Formula & Space group & Case & Method & Spin-up minus spin-down electron count in the atom's Voronoi cell [electrons] \\
\hline
rutile stannic oxide & P4$_{2}$/mnm, no. 136 & yttrium atom occupying a tin lattice site, charge +1, spin 1, about C2v symmetry, nucleus: Sn with 6 O at 2.06 to 2.07 Å, 3.7 Å from the atom with the most spin, mean of 2 alike & DD-PBE0 on HSE06 geometries & 0.000 \\